Simulation summary

compound; space group; system; method; remark; result
the gas-phase dissociation ScCl3(PH3) → ScCl3 + PH3; -; -; r2SCAN-D4//ωB97X-D3(BJ); not checked against measurements; bond dissociation energy D_0 0.91 eV
amorphous In-Ga-Zn oxide (In:Ga:Zn = 4:1:1); -; Zn atom (bonded to 5 O at 2.02 to 2.22 Å) (the higher in coupling of 2 such), defect-free, quenched sample 4; HSE06 on r2SCAN geometries; "such values missed their lab check; a learned potential made the glass"; nuclear quadrupole coupling constant C_Q of ⁶⁷Zn 15.8 MHz
LaCl3(10-10); -; reaction La* + 3 Cl* + 3 Hacac(g) → La vacancy + La(acac)3(g) + 3 HCl(g) at a top La atom (originally bonded to 8 Cl), 1.96 nm² supercell; rev-vdW-DF2//r2SCAN+rVV10; r2SCAN+rVV10 missed its lab check on which materials etch; net reaction energy per atom removed 3.72 eV
clean Mo(110); -; ordered monolayer of the alcohol C18H38O (R-OH → RO* + ½ H2, R = octadecyl); optB88-vdW on rev-vdW-DF2 geometries; this kind of calculation missed its lab check; molecular areal density of lowest energy per molecule (candidates 3.58, 4.09 and 4.77) 3.58 molecules/nm²
reaction Ti(CH3CH(CH2)CH3)Br3* → Ti(CH3C(CH2)CH3)Br3* + H* on Al-terminated γ-TiAl(110); -; -; r2SCAN+rVV10//rev-vdW-DF2; "the same calculation in rev-vdW-DF2 missed its lab check; the slab's lower magnetic state isn't used; further bonds break past the saddle"; activation energy from the adsorbed reactant 0.82 eV
AlN(10-10) (clean surface); -; "C atom (in C5H7O2; bonded to 2 C and O) of reacted acetylacetone (enol) (split into C5H7O2 (on Al and N) and H (on N)), at a coverage of 1.08/nm²"; r2SCAN ΔSCF on r2SCAN+rVV10 geometries; "not checked against measurements; other products may be lower"; "C 1s CLS (ref. C in gas-phase acacH, bonded to O and 2 C, heavy-neighbour distances 1.31, 1.38 and 1.49 Å) -2.57 eV; initial-state part of the C 1s shift (relative to C bonded to O and 2 C in gaseous Hacac, 1.31, 1.38 and 1.49 Å from its heavy neighbours) -1.26 eV; final-state (screening) part of the C 1s shift (relative to C bonded to O and 2 C in gaseous Hacac, 1.31, 1.38 and 1.49 Å from its heavy neighbours) -1.31 eV"
loss of one H atom from adsorbed N(CH3)2 to the Ru(0001) surface, leaving CH3NCH2* and H*; -; -; r2SCAN+rVV10//rev-vdW-DF2; not checked against measurements; ΔE_rxn (species adsorbed separately) -0.37 eV
clean Co(0001); -; "surface Co atom (bonded to 9 Co, and to C of the adsorbate; 0.1 Å above the adsorbate-free surface's top heavy atom; one of 6 alike) beside reacted AlMe3 (split into CH3Al (on Co) and 2 × CH3 (on Co)), at a coverage of 1.19/nm²"; r2SCAN ΔSCF on r2SCAN+rVV10 geometries; "its lab check passed, but had no case like this; its calibration, in a metal, may not carry over; other products may be lower; about the mean of a spin-split line"; cobalt 2p3/2 electron binding energy below the Fermi level after calibration against a single experimental peak 778.37 eV
the gas-phase dissociative ionization e⁻ + RuF2Cl → RuF2 + Cl⁺ + 2 e⁻; -; -; r2SCAN-D4//ωB97X-D3(BJ); not checked against measurements; minimum energy thermochemically required for the reaction at 0 K 15.78 eV
unsupported 4-cation-layer (001) slab cleaved from ferroelectric o-Hf0.5Zr0.5O2 (Pca21); -; P ∥ c, alt. Hf/Zr planes, F⁻ ads. on (+) face, O swapped for F on (−) face, 1 each per 26 Å²; r2SCAN+rVV10; "not checked against measurements; rough"; ΔE(S→T) 4.6 eV
SiHBr2_ads → SiBr2_ads + H_ads on silicon-terminated TiSi2(111) with the C54 structure; -; -; harmonic transition-state theory on optB88-vdW//rev-vdW-DF2; the same calculation in rev-vdW-DF2 missed its lab check on barriers; "log10(k1/s⁻¹), forward step, T = 200 °C 10.1; log10(k1/s⁻¹), forward step, T = 300 °C 10.5; log10(k1/s⁻¹), forward step, T = 400 °C 10.9; log10 of the reverse rate constant in s⁻¹ at 300 °C, per site at unit coverages 9.9"
C; No. 227; substitutional Zn atom, most stable configuration of each charge state; HSE06 hybrid DFT; -; "E_f(strained) − E_f(unstrained) for q = -2 at EF = E_VBM, hydrostatic ΔV/V0 = -1.5% 469 meV; E_f(strained) − E_f(unstrained) for q = -2 at EF = E_VBM, hydrostatic ΔV/V0 = +1.5% -460 meV; change in defect formation energy at -2% biaxial strain in the (001) plane, most favorable orientation, charge state -2, Fermi level at the VBM 808 meV; change in defect formation energy at +2% biaxial strain in the (001) plane, most favorable orientation, charge state -2, Fermi level at the VBM -1588 meV; ΔE_form (-1% strain, uniaxial stress ∥ [110], q = -2, EF at VBM, most stable orientation) 164 meV; ΔE_form (+1% strain, uniaxial stress ∥ [110], q = -2, EF at VBM, most stable orientation) -396 meV"
non-crystalline In–Ga–Zn oxide with [In]:[Ga]:[Zn] = 2:1:2; -; "O atom (neighbours Zn at 1.88 Å (which has 3 O), In at 2.06 Å (4 O), In at 2.13 Å (6 O); 2.95 Å from the defect) at an O vacancy (charge +1; the missing O was bonded to 1 In, 1 Ga and 1 Zn; nearest metals Zn at 1.8 Å, In at 1.9 Å, Ga at 2.4 Å, Zn at 3.0 Å and In at 3.3 Å)"; r2SCAN meta-GGA; "not checked against measurements; a learned potential made the glass; this form is never the stable one in HSE06"; "¹⁷O Fermi contact term -66.0 MHz; smallest-magnitude principal value of the ¹⁷O hyperfine tensor -48.0 MHz; principal value of A(¹⁷O) with the second-largest magnitude -48.0 MHz; oxygen-17 principal hyperfine parameter A of largest magnitude -101 MHz"
substrate-free cubic CeO2 film (Fm-3m fluorite phase, (110) orientation, 12 cation layers); -; uncovered surfaces; r2SCAN+rVV10; not checked against measurements; "surface formation energy (mean of both faces) 1.4 J/m2; energy relative to the bulk cubic (fluorite, Fm-3m) phase 311.1 meV per cation; magnitude of the vacuum potential step across the slab 0.00 eV"
gaseous Rh(CH2CHCH2)(CO)2; -; 10 Pa in 100 Pa N2; unimolecular rate theory on ωB97M(2)//PBE0-D3(BJ); the same calculation in ωB97M-V missed its lab check on main-group rates; "log k upper limit (base 10, k in s⁻¹) for total one-step unimolecular decomposition at 100 °C -9.0; log k upper limit (base 10, k in s⁻¹) for total one-step unimolecular decomposition at 200 °C -3.3; log k upper limit (base 10, k in s⁻¹) for total one-step unimolecular decomposition at 300 °C 0.4; log k upper limit (base 10, k in s⁻¹) for total one-step unimolecular decomposition at 400 °C 2.8; T(k_tot,upper = 0.01 s⁻¹) for one-step unimolecular decomposition 230 °C"
isolated neutral N–In atom pair; -; lowest electronic state found, interaction energy divided by the bare nuclear Coulomb repulsion; scalar-relativistic r2SCAN; not checked against measurements; "screening function at r = 1 Å 0.0106; screening function at r = 1.1 Å 0.00722; screening function at r = 1.2 Å 0.00478; screening function at r = 1.3 Å 0.00302; screening function at r = 1.4 Å 0.00178; screening function at r = 1.5 Å 0.000938"
the gas-phase dissociative ionization e⁻ + InH2(OEt) → InH(OEt) + H⁺ + 2 e⁻; -; -; B2GP-PLYP-D3(BJ)//ωB97X-D3(BJ); not checked against measurements; minimum energy thermochemically required for the reaction at 0 K 16.42 eV
isolated Mo adatom on 2 ML of pseudomorphic Nb on Ta(110); -; -; r2SCAN+rVV10; "this method missed its lab check on metal adatoms; the added element's arrangement is assumed"; adsorption energy relative to the free atom (negative = bound) -4.276 eV
CoSi2; Fm-3m; Ni migration by the vacancy mechanism, on Co's site, paired with a vacancy of Co; r2SCAN meta-GGA; "not checked against measurements; an upper bound; activation energies built on it missed their lab check"; "migration barrier in all three dimensions 2.66 eV; energy of the highest solute–vacancy exchange transition state above the lowest-energy solute–vacancy pair 2.44 eV"
transition state of the gas-phase ligand exchange Ni(tmeda)Cl2 + Si2H6 → NiH(tmeda)Cl + SiH3SiH2Cl; -; "triplet path; tmeda: tetramethylethylenediamine"; ωB97X-D3(BJ); -; "d(Si–Cl) of the forming bond 2.27 Å; Mayer bond order of the forming Si-Cl bond 0.74"
near-interface Ga dangling bond with three N back-bonds at Al2O3/Al0.25Ga0.75N(0001); -; Ga-face Al0.25Ga0.75N(0001)/Al2O3, interface no. 1, 0.8 Å on the Al0.25Ga0.75N side; HSE06 hybrid DFT; "one site in one model; shallow levels aren't counted"; "energetically favoured charge state with EF at the top of the Al0.25Ga0.75N valence band 1 e; stable defect charge state at EF = EC of Al0.25Ga0.75N -1 e"
the first transition state in the aqueous cleavage of the Ti-N bond of Ti(NH2)3-NHTi(NH2)3 (a cluster model of a nitrogen-rich nitride of Ti) by H3PO4; -; "3 further explicit waters, etchant at 1 mol/L, a path on which the metal first binds the new group; at this point: Ti-O forms"; ωB97M-V/SMD//B3LYP-D4; -; "Wiberg bond index of the Ti–N bond to the leaving group 0.60; IAO atomic charge at the Ti centre 1.40 e; IAO charge on the leaving N -0.95 e"
an O vacancy near the interface of amorphous HfO2 on amorphous InGaZnO4; -; 2.6 Å into the amorphous InGaZnO4 from interface 2, total charge +2, reaction: H in the O vacancy + H on a nearby anion → the vacancy + H2; HISS; "one path at one site in one model; the end was held apart, and is no minimum; the H2 is bound to the site; not checked against measurements"; ΔE = E_final − E_initial 1.75 eV
gas-phase dissociation SbH2(OEt)⁻ → SbH2 + OEt⁻; -; -; ωB97M-V//ωB97X-D3(BJ); not checked against measurements; dissociation energy (T = 0 K) 1.16 eV